Computed values

[r²SCAN] MgVO2 (space group I41/amd), Na substituting for Mg, 1 in 8: lattice constant a = 6.020 Å, lattice constant c = 8.499 Å, mean distance from the doped site to its 6 nearest neighbours = 2.199 Å, change in volume per atom = 0.265 %
[LDA] tetragonal YNpSb2 (yttrium neptunium antimonide) (space group P4/mmm), (110) face, 6.1 Å film: work function = 4.32 eV
[PBEsol] tetragonal intermetallic Fe6Co3Pt2Ni (space group P4mm), point defect Cu(Co) (14-fold site), 16.7% Cu: density of states within about 0.4 eV of the Fermi level = 0.905 states/eV per atom, spin polarisation near the Fermi level = -50.05 %, net spin moment of the cell = 43.43 μB, largest spin moment on one atom = 2.892 μB
[optB86b-vdW] InAl5P3As3 (space group P3m1), neutral P-on-As antisite (site 1 of 3), 36-atom cell, from the pure elements (remark: doubtful: it includes the strain energy of another functional's geometry): formation energy = -0.33 eV
[HSE12] orthorhombic BaGeO3 (space group P212121), (100) face, 9.1 Å film: calculated band gap = 5.65 eV
[HISS] monoclinic Mg2Zn5O7 (magnesium zinc oxide) (space group Cm), point defect V(O)[0] (site 4 of 7), 28-atom cell: calculated widest gap near the Fermi level = 3.256 eV, calculated gap between filled and empty levels = 3.256 eV
[r²SCAN] ZrZn3 (space group P63/mmc), neutral Zn vacancy, 24-atom cell: density of states within about 0.4 eV of the Fermi level = 0.417 states/eV per atom
[LDA] Pd2Ag5 (space group C2/m): density of states within about 0.4 eV of the Fermi level = 0.296 states/eV per atom
[r²SCAN] orthorhombic SnSi3CGe3 (space group Pmm2), point defect B(C), 1 in 4: lattice constant a = 3.721 Å, lattice constant b = 7.724 Å, lattice constant c = 5.436 Å, mean distance from the doped site to its 4 nearest neighbours = 2.105 Å, change in volume per atom = 0.756 %
[r²SCAN] tetragonal intermetallic Y5AgIn4 (space group P4/mmm), point defect Ge(In) (14-fold site), 1 in 16: density of states within about 0.4 eV of the Fermi level = 0.620 states/eV per atom
[r²SCAN] tetragonal Hf2Pd2Cu2InGa (space group P-4m2): lattice constant a = 4.478 Å, lattice constant c = 6.432 Å
[WC] ZrTa4Nb3N8 (space group P3m1) (remark: doubtful): density of states within about 0.4 eV of the Fermi level = 0.253 states/eV per atom